DFT results

## AlB<sub>7</sub>N<sub>8</sub> (Cmm2)
PET-MAD-S 1.6+D3(BJ) (machine-learned potential) results
volume per atom: 9.6 Å^3/atom